According to LAK on r²SCAN geometries, an O atom (bonded to 2 In and 1 Ga at 1.85 to 2.20 Å) in low-density amorphous structure of InGaZnO4 at 5.24 grams per cubic centimetre (quenched, defect-free, sample ID 2) (remark: such values missed their lab check; a learned potential made the glass) has a quadrupole coupling C_Q of ¹⁷O of 4.61 MHz.